With PBE, we obtain for Na4TeO5 [P-1, #2] (biaxially strained by -2.4% in the (100) plane) an energy relative to the unstrained cell of 6.772 meV/atom and a mean in-plane stress, positive in tension of -3.431 GPa. Calculations on WO3 (tungsten trioxide) [Pm-3m, #221] (biaxially strained by -1% in the (110) plane) with PET-OMAD-S (machine-learned potential) yield an energy relative to the unstrained cell of 3.776 meV/atom and a mean in-plane stress, positive in tension of -4.470 GPa. With PBEsol, we obtain for CuInAsCl [I2_12_12_1, #24] (biaxially strained by +2.4% in the (001) plane) an energy relative to the unstrained cell of 4.109 meV/atom and a mean in-plane stress, positive in tension of 1.208 GPa. Calculations on RuRhCo8 [P3m1, #156] (under uniaxial strain of -1% in the [11-20] direction) with MACE-MPA-0 (machine-learned potential) yield an energy relative to the unstrained cell of 1.096 meV/atom and a uniaxial stress, positive in tension of -3.030 GPa. With SevenNet-0 (machine-learned potential), we obtain for CdZnSn2O6 [R3] (-1% biaxial strain in the (0001) plane) an energy relative to the unstrained cell of 2.232 meV/atom and a mean in-plane stress, positive in tension of -2.827 GPa. Calculations on a two-dimensional (2D) nanosheet of SnS2 (tin disulfide) (-1.6% uniaxial strain along the shortest lattice vector) with PET-OMat-S (machine-learned potential) yield an energy relative to the unstrained cell of 2.180 meV/atom and a uniaxial stress, positive in tension of -1.111 N/m. With CHGNet 0.3.0 (machine-learned potential), we obtain for ScBN2 [Cm] (+1% biaxial strain in the (001) plane) an energy relative to the unstrained cell of 1.842 meV/atom and a mean in-plane stress, positive in tension of 2.846 GPa. Calculations on Ba2RuTaO6 [P4/mmm, #123] (biaxially strained by +2% in the (001) plane) with PET-OMat-S (machine-learned potential) yield an energy relative to the unstrained cell of 11.59 meV/atom and a mean in-plane stress, positive in tension of 6.519 GPa. With PBEsol, we obtain for MgZn5S4Te2 [P3m1, #156] (+4.5% biaxial strain in (0001), no Poisson relaxation) an energy relative to the unstrained cell of 34.66 meV/atom and a mean in-plane stress, positive in tension of 5.077 GPa. With PBE, we obtain for Ba2AgSi3 [Fddd, #70] (under uniaxial strain of -1.2% in the [001] direction) an energy relative to the unstrained cell of 0.948 meV/atom and a uniaxial stress, positive in tension of -0.884 GPa. With PET-MAD-S 1.6 (machine-learned potential), we obtain for rocksalt silicon carbide [Fm-3m, #225] (biaxially strained by +2% in the (001) plane) an energy relative to the unstrained cell of 9.418 meV/atom and a mean in-plane stress, positive in tension of 8.727 GPa. Calculations on zinc-blende AlP [F-43m] (+2.25% biaxial strain in the (001) plane) with r2SCAN yield an energy relative to the unstrained cell of 8.391 meV/atom and a mean in-plane stress, positive in tension of 2.911 GPa.